- Σ5 (310)[001] symmetric tilt boundary in fcc Cu containing interstitial H, one H atom per 0.20 nm² of boundary, pulled along its normal at 0 K with the lateral lattice held, 40-site bicrystal 3.6 Å across at its narrowest with boundaries 12 Å apart: GGA-PBEsol (remark: not checked against measurements; too small to tell from the scatter between runs) ideal tensile strength change vs. pristine GB -7.3 %